Computed values

* V2AlGa2 (space group P1, triclinic): r²SCAN (remark: doubtful) mixing energy relative to V2Al3 and V2Ga3 in the C2/m structure -10.63 meV atom⁻¹